Compound & Space group & Method & Result \\
\hline
ZrCu2P2 & P-3m1 & r2SCAN & ρλ along the worst axis 51.2 ×10⁻¹⁶ Ω m² \\
Cr₂BiAcO₆ & R3 & r2SCAN+U & zz component of the Bi electric-field-gradient tensor in its principal axis system -19.4 ×10²¹ V/m²; ηQ(Bi) 0.00; absolute value of the nuclear quadrupole coupling constant of bismuth 198 MHz; highest pure quadrupole resonance frequency of bismuth 33.0 MHz; zz component of the Ac electric-field-gradient tensor in its principal axis system 9.62 ×10²¹ V/m²; ηQ(Ac) 0.00 \\
CrLi₅Br₂Cl₆ & Cmmm & r2SCAN+U shifted to the HSE06 gap & long-wavelength refractive index 1.80; optical permittivity ε_opt 3.25; index of refraction at 589 nm 1.85; birefringence Δn at long wavelengths 0.055; double refraction for 589 nm light 0.073; Abbe number 25 \\
Zn₄Yb₈Ba₅O₂₁ & I4/m & r2SCAN & nearest-neighbour Zn–O distance 1.97 Å; nearest-neighbour Yb–O distance 2.24 Å; nearest-neighbour Ba–O distance 2.64 Å \\
Bi₄Pd₁₅V & P4/mmm & r2SCAN & absolute local spin moment on V including SOC 1.89 Bohr magnetons; total spin magnetic moment with spin-orbit coupling 2.17 μB per formula unit \\
RuEuSr₂O₆ & P2₁/c & r2SCAN & second-order elastic constant C44 63.5 GPa; second-order elastic constant C55 53.6 GPa; second-order elastic constant C66 71.8 GPa; second-order elastic constant C15 -6.0 GPa; second-order elastic constant C25 5.1 GPa; second-order elastic constant C35 -2.4 GPa \\
Ca2ScIrO6 & C2/m & r2SCAN & ρλ along the worst axis 42.5 ×10⁻¹⁶ Ω m²; charge-current spin polarization Pj -100 % \\
NpCrSe₄ & P2/m & r2SCAN+rVV10 & hole effective mass along b 1.3 mₑ \\
C3H11NO7P2Zn & P-1 & r2SCAN+rVV10 & calculated smallest direct gap 5.59 eV \\
LaNi3Pt2 & Cmmm & r2SCAN & lanthanum 5d density of states at the Fermi energy per eV per lanthanum atom 0.22; lanthanum 4f density of states at the Fermi energy per eV per lanthanum atom 0.047; nickel 3d density of states at the Fermi energy per eV per nickel atom 0.78; platinum 5d density of states at the Fermi energy per eV per platinum atom 0.33 \\
BiTlF₆ & P3̄1c & r2SCAN & ΔEf -2.2 eV per atom \\
Ni₉TiSc₂ & P4/mmm & r2SCAN & total magnetic moment per atom 0.1 Bohr magnetons per atom \\